First-principles data

Compound, Space group, Method, Result, experiment
Rb₂LiAlH₆ (rubidium lithium aluminum hydride), P-3m1, r2SCAN, density 2.41 g/cc; energy above the lowest-energy combination of other phases -19 meV/atom; cohesive energy 2.43 eV/atom, -
TiV₂O₄ (titanium vanadium oxide), C2/m, r2SCAN+U, density 4.78 g/cc; energy above the lowest-energy combination of other phases 65 meV/atom; total DOS at the Fermi energy 0.23 per eV per atom, -
beta-VTeO₄, -, r2SCAN, density 4.96 g/cc; energy above the lowest-energy combination of other phases 8 meV/atom; cohesive energy 4.91 eV/atom, -
Ca3Zn, Cmcm, r2SCAN, density 2.25 g/cc; energy above the lowest-energy combination of other phases 1 meV/atom; cohesive energy 2.06 eV/atom; total DOS at the Fermi energy 0.92 per eV per atom, "density = 2.2 g/cm³ (Re3B type, X-ray density, X-ray diffraction)"
Ti₅Pd₄P₄ (titanium palladium phosphide), I4/m, r2SCAN, density 6.96 g/cc; energy above the lowest-energy combination of other phases 16 meV/atom; cohesive energy 5.13 eV/atom; total DOS at the Fermi energy 0.58 per eV per atom, -
B2 GaRu, Pm-3m, r2SCAN, density 10.52 g/cc; cohesive energy 4.89 eV/atom; total DOS at the Fermi energy 0.877 per eV per atom, -
face-centered cubic Co, -, r2SCAN, density 9.03 g/cc; energy above the lowest-energy combination of other phases 6 meV/atom; cohesive energy 4.73 eV/atom; total DOS at the Fermi energy 0.62 per eV per atom, "density = 8.8 g/cm³ (fcc, 298 K), cohesive energy = 440 kJ/mol (fcc, heat of atomization at 298 K)"
Ba₃BO₃As, P6₃/mmc, r2SCAN, density 4.91 g/cc; energy above the lowest-energy combination of other phases -42 meV/atom; cohesive energy 5.50 eV/atom, -